Computed values

Within r²SCAN on HSE06 geometries, a Ca-for-Ga substitution next to an Al-for-Ga substitution (Ca_Ga–Al_Ga) in gallium nitride GaN (charge +1, spin 1, about C1 symmetry, nucleus: Ga with 4 N at 1.92 to 1.96 Å, 4.05 Å from the atom with the most spin) (remark: the isotropic part lacks core polarization; in a test radical the isotropic part was over 25% off the all-electron value) is found to have an isotropic ⁶⁹Ga hyperfine coupling a of -46.2 MHz and an axial ⁶⁹Ga hyperfine coupling b (A∥ = a + 2b) of 1.22 MHz.